Calculated properties

crystal & space group & system & theory & remark & result \\
\hline
single He atom inserted into amorphous Ti35Al15N50 & - & in one cell, at the most stable site, with nearby atoms Al 2.43, Al 2.53, N 2.63, Ti 2.70, N 2.72, Al 2.73, N 2.75, Ti 3.40 Å away & DFT (r2SCAN) & a most stable site has a host atom moved to another place, and a lower one may have been missed; a learned potential made the glass & AIM charge of He -0.06 e; He partial volume (approx.) 1.4 Å3; maximum atomic displacement in the host (occurring for N) 2.88 Å \\
Ni-Al compound Ni3Al & Pm-3m & V_Ni–He complex, He adjacent to 4 Al and 8 Ni & DFT (r2SCAN) & run without spin, though r2SCAN would give the crystal moments & partial charge on helium from Bader analysis -0.12 e; volume of the He atom's Bader basin 5.0 Å3 \\